First-principles data

| compound | symmetry | system | theory | result | expt. |
|---|---|---|---|---|---|
| BK3P2 | No. 15 | neutral Ar in an interstitial position, simulation box of 24 atoms | DFT-HSE06 | calculated widest band gap in the vicinity of the Fermi level 2.299 eV; calculated electronic gap between occupied and empty levels 2.299 eV | - |
| magnesium cadmium telluride (MgCdTe2) | No. 26 | - | DFT-HSE06 | calculated widest band gap in the vicinity of the Fermi level 2.357 eV; calculated electronic gap between occupied and empty levels 2.357 eV | - |
| Ag2PRbS2Se2 | No. 5 | Zn atom occupying an Ag lattice site, sublattice concentration 1/8 | TPSSh | calculated widest band gap in the vicinity of the Fermi level 0.906 eV; calculated electronic gap between occupied and empty levels 0.906 eV; total spin moment m_s of the cell 1 μB; maximum local spin moment 0.251 μB | - |
| Ge6S3SeTe2 | No. 1 | neutral antisite Se on the Te sublattice (site 1 of 2), simulation box of 24 atoms | HSE03 | calculated widest band gap in the vicinity of the Fermi level 0.379 eV; calculated electronic gap between occupied and empty levels 0.379 eV | - |
| cadmium zinc telluride (Cd3Zn5Te8) | No. 1 | Cl atom occupying a Te lattice site (site 7 of 8), sublattice concentration 1/16 | N12 | calculated widest band gap in the vicinity of the Fermi level 0.672 eV; calculated electronic gap between occupied and empty levels 0.000 eV | - |
| NaCl-type potassium bromide | - | Na atom occupying a K lattice site, sublattice concentration 1/16 | evGW0@PBEsol | calculated widest band gap in the vicinity of the Fermi level 6.934 eV; calculated electronic gap between occupied and empty levels 6.934 eV | undoped KBr (Fm-3m): band gap = 7.4 eV |
| Sn3GeS4Se4 | - | sheet | DFT-PBEsol | calculated widest band gap in the vicinity of the Fermi level 0.459 eV; calculated electronic gap between occupied and empty levels 0.459 eV | - |
| KNbO3 | Fd-3m | Hf substituting for Nb, 1 in 8 | DFT-HSE06 | calculated widest band gap in the vicinity of the Fermi level 4.344 eV; calculated electronic gap between occupied and empty levels 0.000 eV; total spin moment m_s of the cell 1 μB; maximum local spin moment 0.078 μB | - |
| Cd2NO7Sn4Zn2 | No. 1 | well-separated dopants | HSE06+D3(BJ) | calculated widest band gap in the vicinity of the Fermi level 0.534 eV; calculated electronic gap between occupied and empty levels 0.534 eV | - |
| Al5N3O3 | No. 25 | P atom occupying an O lattice site (2-fold site), sublattice concentration 1/12 | DFT-r2SCAN | calculated widest band gap in the vicinity of the Fermi level 1.664 eV; calculated electronic gap between occupied and empty levels 1.664 eV | - |
| CdCN2 (cadmium carbodiimide) | No. 166 | Be atom occupying a Cd lattice site, sublattice concentration 1/13 | DFT-HSE06 | calculated widest band gap in the vicinity of the Fermi level 3.647 eV; calculated electronic gap between occupied and empty levels 3.647 eV | - |
| sinoite (disilicon dinitride oxide) | - | - | GW (G0W0@r2SCAN) | calculated widest band gap in the vicinity of the Fermi level 7.264 eV; calculated electronic gap between occupied and empty levels 7.264 eV | - |